Computed values

Formula & Symmetry & Functional & net magnetization [μB per atom] \\
\hline
delafossite AgScO$_{2}$ & - & r²SCAN & 0.0 \\
SrCeO$_{3}$ & Pnma & HSEsol & 0.0 \\
Zn$_{5}$Se$_{4}$S & I$\bar{4}$ & r²SCAN & 0.0 \\
MgHgSeS & P3m1 & r²SCAN & 0.0 \\